{"formula": "bare Cu2O(111)", "case": "surface Cu atom (bonded to O, and to S of the adsorbate; 0.6 Å below the adsorbate-free surface's top heavy atom) beside intact adsorbed EtSH, coverage 0.81 per nm²", "xc": "r²SCAN ΔSCF on r²SCAN+rVV10 geometries", "remark": "its lab check passed, but had no case like this; another termination may be more stable; the surface is metastable, as it has a lower form; less sure for a transition metal in a compound", "ΔBE(Cu 2p3/2) vs. the substrate peak [eV]": 0.82, "initial-state term of ΔE_B(Cu 2p3/2) relative to the substrate line [eV]": 0.37, "ΔBE_final(Cu 2p3/2) vs. substrate peak [eV]": 0.45}